First-principles data

gas-phase dissociation AlMe2(NiPr2) → AlMe2 + NiPr2
functional: r2SCAN-D4//ωB97X-D3(BJ)
remark: not checked against measurements
bond dissociation energy (BDE) at 0 K: 3.67 eV